Calculated properties

Compound  Space group  Functional  Remark  Result
MgY2Ni9  R3m, rhombohedral  r2SCAN  doubtful  formation energy -0.3 eV per atom
SnCd3STe3  P3m1, trigonal  BLYP+D3  -  calculated band gap 0.0 eV
NiCo6Al  P4/mmm, tetragonal  r2SCAN  -  density 8.209 g/cm³; mean distance to the nearest neighbour 2.474 Å; lattice constant a 3.531 Å; lattice constant c 7.128 Å; mean distance from the Co site to its 12 nearest neighbours 2.505 Å
MoNi7  Fm-3m  r2SCAN-L  doubtful: the average over energy may be far from the value at the Fermi level itself, and can even change the other way  density of states within about 0.2 eV of the Fermi level 1.189 states/eV per atom